Hf2GeN4 (space group #62) / r2SCAN meta-GGA / E_f -1.08 eV/atom
Mn2Zn3Sb4 (space group #156) / r2SCAN+rVV10 (remark: the magnetic order is undecided) / magnetization M 0.93 μB per atom